| Crystal | Symmetry | Case | Theory | Remark | Result |
|---|---|---|---|---|---|
| rock-salt SnTe | Fm-3m | neutral Li interstitial, 32-atom cell, Te-rich | GGA-PBE | doubtful: it includes the strain energy of another functional's geometry | formation energy 0.14 eV |
| monoclinic NbTaY2O8 | C2, no. 5 | - | WC | doubtful: it includes the strain energy of another functional's geometry | E_f -3.31 eV/atom |